DFT results

Crystal	Space group	Functional	Volume per atom [Å³/atom]
trigonal MgCd3Sb8Si2Br16	P-3m1	r²SCAN+rVV10	32.8